Task: estimate the ωB97X-D3(BJ) result for gaseous AlCl(NHtBu) (name: (tert-butylamido)chloroaluminium).
Answer: Hirshfeld charge on the Al atom 0.38 e, Hirshfeld charge on the Cl atom -0.24 e, Hirshfeld charge on the tert-butylamido ligand -0.14 e, Hirshfeld spin population on the Al atom 0.80, Hirshfeld spin population on the Cl atom 0.09 and Hirshfeld spin population on the tert-butylamido ligand 0.11

Task: estimate the ωB97X-D3(BJ) result for gaseous AlCl2(NiPr2)⁻ (doublet, anion of: dichloro(diisopropylamido)aluminium).
Answer: Hirshfeld charge on the Al atom 0.15 e, least positive Hirshfeld charge on one Cl atom -0.37 e, most positive Hirshfeld charge on one Cl atom -0.34 e, Hirshfeld charge on the diisopropylamido ligand -0.45 e, Hirshfeld spin population on the Al atom 0.72 and lowest Hirshfeld spin population on one Cl atom 0.07

Task: estimate the ωB97X-D3(BJ) result for gaseous AlH3(OMe2) (name: (dimethyl ether)trihydridoaluminium).
Answer: Hirshfeld charge on the Al atom 0.28 e, Hirshfeld charge on each lone H on the central Al -0.19 e and Hirshfeld charge on the dimethyl ether ligand 0.31 e

Task: estimate the ωB97X-D3(BJ) result for gaseous AlCl2(NC4H8)⁺ (doublet, cation of: dichloro(pyrrolidino)aluminium).
Answer: Hirshfeld charge on the Al atom 0.66 e, Hirshfeld charge on each Cl atom -0.10 e, Hirshfeld charge on the pyrrolidino ligand 0.55 e, Hirshfeld spin population on the Al atom 0.05, Hirshfeld spin population on each Cl atom 0.00 and Hirshfeld spin population on the pyrrolidino ligand 0.95

Task: estimate the ωB97X-D3(BJ) result for gaseous AlMe2(iBu)⁻ (doublet, anion of: isobutyldimethylaluminium) (remark: the ion is at best metastable).
Answer: Hirshfeld charge on the Al atom 0.07 e, Hirshfeld charge on each methyl ligand -0.34 e, Hirshfeld charge on the isobutyl ligand -0.37 e, Hirshfeld spin population on the Al atom 0.75, Hirshfeld spin population on each methyl ligand 0.08 and Hirshfeld spin population on the isobutyl ligand 0.08

Task: estimate the ωB97X-D3(BJ) result for gaseous AlMe3(SMe2)⁻ (doublet, in loosely held pieces, anion of: (dimethyl sulfide)trimethylaluminium).
Answer: Hirshfeld charge on the Al atom 0.37 e and Hirshfeld spin population on the Al atom 0.00

Q: What does ωB97X-D3(BJ) give for gaseous AlMe2(SiH3) (name: dimethyl(silyl)aluminium)?
A: The Hirshfeld charge on the Al atom is 0.51 e, the Hirshfeld charge on each methyl ligand is -0.18 e and the Hirshfeld charge on the silyl ligand is -0.14 e.

Task: estimate the ωB97X-D3(BJ) result for gaseous AlH2(NEt2) (name: (diethylamido)dihydridoaluminium).
Answer: Hirshfeld charge on the Al atom 0.48 e, Hirshfeld charge on each lone H on the central Al -0.17 e and Hirshfeld charge on the diethylamido ligand -0.15 e

Task: estimate the ωB97X-D3(BJ) result for gaseous AlMe(AsH3) (name: (arsine)(methyl)aluminium).
Answer: Hirshfeld charge on the Al atom 0.13 e, Hirshfeld charge on the methyl ligand -0.26 e and Hirshfeld charge on the arsine ligand 0.13 e

Task: estimate the ωB97X-D3(BJ) result for gaseous Al(iBu)Cl2⁻ (doublet, anion of: dichloro(isobutyl)aluminium).
Answer: Hirshfeld charge on the Al atom 0.10 e, Hirshfeld charge on the isobutyl ligand -0.38 e, Hirshfeld charge on each Cl atom -0.36 e, Hirshfeld spin population on the Al atom 0.76, Hirshfeld spin population on the isobutyl ligand 0.11 and Hirshfeld spin population on each Cl atom 0.07

Q: What does ωB97X-D3(BJ) give for gaseous AlMeI (name: iodo(methyl)aluminium)?
A: The Hirshfeld charge on the Al atom is 0.34 e, the Hirshfeld charge on the methyl ligand is -0.16 e, the Hirshfeld charge on the I atom is -0.18 e, the Hirshfeld spin population on the Al atom is 0.74, the Hirshfeld spin population on the methyl ligand is 0.14 and the Hirshfeld spin population on the I atom is 0.12.

Q: What does ωB97X-D3(BJ) give for gaseous AlMe2F (name: fluorodimethylaluminium)?
A: The Hirshfeld charge on the Al atom is 0.66 e, the Hirshfeld charge on each methyl ligand is -0.17 e and the Hirshfeld charge on the F atom is -0.31 e.

Task: estimate the ωB97X-D3(BJ) result for gaseous AlCl2(StBu) (name: (tert-butanethiolato)dichloroaluminium).
Answer: Hirshfeld charge on the Al atom 0.48 e, Hirshfeld charge on each Cl atom -0.19 e and Hirshfeld charge on the tert-butanethiolato ligand -0.09 e

Q: What does ωB97X-D3(BJ) give for gaseous AlCl2(NEtMe)⁺ (doublet, cation of: dichloro(ethylmethylamido)aluminium)?
A: The Hirshfeld charge on the Al atom is 0.60 e, the Hirshfeld charge on each Cl atom is -0.11 e, the Hirshfeld charge on the ethylmethylamido ligand is 0.63 e, the Hirshfeld spin population on the Al atom is 0.03, the Hirshfeld spin population on each Cl atom is 0.01 and the Hirshfeld spin population on the ethylmethylamido ligand is 0.94.

Task: estimate the ωB97X-D3(BJ) result for gaseous Al(CF3)Cl⁺ (singlet, rearranged, cation of: chloro(trifluoromethyl)aluminium).
Answer: Hirshfeld charge on the Al atom 0.81 e and Hirshfeld charge on the Cl atom -0.05 e

Q: What does ωB97X-D3(BJ) give for gaseous AlCl(OSiH3)⁺ (singlet, cation of: chloro(siloxo)aluminium)?
A: The Hirshfeld charge on the Al atom is 1.06 e, the Hirshfeld charge on the Cl atom is 0.00 e and the Hirshfeld charge on the siloxo ligand is -0.07 e.

Task: estimate the ωB97X-D3(BJ) result for gaseous Al(CF3)3 (name: tris(trifluoromethyl)aluminium).
Answer: Hirshfeld charge on the Al atom 0.61 e and Hirshfeld charge on each trifluoromethyl ligand -0.21 e

Task: estimate the ωB97X-D3(BJ) result for gaseous AlH3(py) (name: trihydrido(pyridine)aluminium).
Answer: Hirshfeld charge on the Al atom 0.26 e, Hirshfeld charge on each lone H on the central Al -0.20 e and Hirshfeld charge on the pyridine ligand 0.34 e

Task: estimate the ωB97X-D3(BJ) result for gaseous Al(MeCp)Me2⁺ (doublet, cation of: dimethyl(methylcyclopentadienyl)aluminium).
Answer: Hirshfeld charge on the Al atom 0.57 e, Hirshfeld charge on the methylcyclopentadienyl ligand 0.60 e, least positive Hirshfeld charge on one methyl ligand -0.09 e, most positive Hirshfeld charge on one methyl ligand -0.08 e, Hirshfeld spin population on the Al atom 0.03 and Hirshfeld spin population on the methylcyclopentadienyl ligand 0.85

Task: estimate the ωB97X-D3(BJ) result for gaseous AlMe(SiH3) (name: methyl(silyl)aluminium).
Answer: Hirshfeld charge on the Al atom 0.31 e, Hirshfeld charge on the methyl ligand -0.19 e, Hirshfeld charge on the silyl ligand -0.13 e, Hirshfeld spin population on the Al atom 0.75, Hirshfeld spin population on the methyl ligand 0.09 and Hirshfeld spin population on the silyl ligand 0.16

Task: estimate the ωB97X-D3(BJ) result for gaseous AlCl3⁺ (doublet, cation of: aluminium trichloride).
Answer: Hirshfeld charge on the Al atom 0.72 e, least positive Hirshfeld charge on one Cl atom -0.03 e, most positive Hirshfeld charge on one Cl atom 0.15 e, Hirshfeld spin population on the Al atom 0.01, lowest Hirshfeld spin population on one Cl atom 0.00 and highest Hirshfeld spin population on one Cl atom 0.49

Q: What does ωB97X-D3(BJ) give for gaseous Al(OEt)2⁻ (singlet, anion of: diethoxoaluminium)?
A: The Hirshfeld charge on the Al atom is -0.11 e, the least positive Hirshfeld charge on one ethoxo ligand is -0.45 e and the most positive Hirshfeld charge on one ethoxo ligand is -0.44 e.

Q: What does ωB97X-D3(BJ) give for gaseous Al(PH3)⁻ (triplet, anion of: (phosphine)aluminium)?
A: The Hirshfeld charge on the Al atom is -0.79 e, the Hirshfeld charge on the phosphine ligand is -0.21 e, the Hirshfeld spin population on the Al atom is 1.43 and the Hirshfeld spin population on the phosphine ligand is 0.57.

Task: estimate the ωB97X-D3(BJ) result for gaseous AlClI (name: chloroiodoaluminium).
Answer: Hirshfeld charge on the Al atom 0.35 e, Hirshfeld charge on the Cl atom -0.21 e, Hirshfeld charge on the I atom -0.14 e, Hirshfeld spin population on the Al atom 0.74, Hirshfeld spin population on the Cl atom 0.10 and Hirshfeld spin population on the I atom 0.17

Task: estimate the ωB97X-D3(BJ) result for gaseous Al(C5Me5)⁺ (doublet, cation of: (pentamethylcyclopentadienyl)aluminium).
Answer: Hirshfeld charge on the Al atom 0.55 e, Hirshfeld charge on the pentamethylcyclopentadienyl ligand 0.45 e, Hirshfeld spin population on the Al atom 0.85 and Hirshfeld spin population on the pentamethylcyclopentadienyl ligand 0.15

Task: estimate the ωB97X-D3(BJ) result for gaseous AlCl2Br⁺ (doublet, cation of: bromodichloroaluminium).
Answer: Hirshfeld charge on the Al atom 0.68 e, least positive Hirshfeld charge on one Cl atom -0.04 e, most positive Hirshfeld charge on one Cl atom 0.05 e, Hirshfeld charge on the Br atom 0.30 e, Hirshfeld spin population on the Al atom 0.01 and lowest Hirshfeld spin population on one Cl atom 0.00

Task: estimate the ωB97X-D3(BJ) result for gaseous AlH2(NH3)⁺ (singlet, cation of: amminedihydridoaluminium).
Answer: Hirshfeld charge on the Al atom 0.75 e, Hirshfeld charge on each lone H on the central Al -0.10 e and Hirshfeld charge on the ammine ligand 0.46 e

Task: estimate the ωB97X-D3(BJ) result for gaseous AlHMeCl⁺ (doublet, cation of: chlorohydrido(methyl)aluminium).
Answer: Hirshfeld charge on the Al atom 0.76 e, Hirshfeld charge on the lone H on the central Al -0.04 e, Hirshfeld charge on the methyl ligand 0.33 e, Hirshfeld charge on the Cl atom -0.05 e, Hirshfeld spin population on the Al atom 0.15 and Hirshfeld spin population on the lone H on the central Al 0.09

Task: estimate the ωB97X-D3(BJ) result for gaseous AlMe2(NSi2H6) (name: (disilylamido)dimethylaluminium).
Answer: Hirshfeld charge on the Al atom 0.61 e, Hirshfeld charge on each methyl ligand -0.17 e and Hirshfeld charge on the disilylamido ligand -0.27 e

Task: estimate the ωB97X-D3(BJ) result for gaseous AlMe3(OH2) (name: aquatrimethylaluminium).
Answer: Hirshfeld charge on the Al atom 0.45 e, least positive Hirshfeld charge on one methyl ligand -0.25 e, most positive Hirshfeld charge on one methyl ligand -0.23 e and Hirshfeld charge on the aqua ligand 0.27 e

Q: What does ωB97X-D3(BJ) give for gaseous AlF3(C2H4)⁻ (doublet, rearranged, anion of: (ethylene)trifluoroaluminium)?
A: The Hirshfeld charge on the Al atom is 0.50 e, the Hirshfeld charge on each F atom is -0.38 e, the Hirshfeld spin population on the Al atom is 0.07 and the Hirshfeld spin population on each F atom is 0.01.

Task: estimate the ωB97X-D3(BJ) result for gaseous AlH(NH3)⁺ (doublet, cation of: amminehydridoaluminium).
Answer: Hirshfeld charge on the Al atom 0.66 e, Hirshfeld charge on the lone H on the central Al -0.10 e, Hirshfeld charge on the ammine ligand 0.44 e, Hirshfeld spin population on the Al atom 0.81, Hirshfeld spin population on the lone H on the central Al 0.12 and Hirshfeld spin population on the ammine ligand 0.07